Within HSE06 hybrid DFT, Fe in an interstitial position neighboring a substitutional Au impurity in Si (charge -1, spin 2, about Cs symmetry, nucleus: Si with 4 Si at 2.33 to 2.43 Å and 1 Fe at 2.41 Å, 2.41 Å from the atom with the most spin, mean of 2 alike) (remark: the ground state is unsure; the isotropic part lacks core polarization) is found to have an A_iso(²⁹Si) of 4.34 MHz and a b(²⁹Si) (A∥ = a + 2b) of 1.36 MHz.
Re incorporated on the Si sublattice in 4H-SiC (4H polytype, charge +1, spin 1, on the quasi-cubic site of Si, about C3v symmetry, nucleus: Si with 4 C at 1.88 to 1.90 Å, 3.16 Å from the atom with the most spin, mean of 9 alike) was studied in r2SCAN on HSE06 geometries (remark: the isotropic part lacks core polarization), where its A_iso(²⁹Si) equals -26.9 MHz and its b(²⁹Si) (A∥ = a + 2b) equals -2.23 MHz.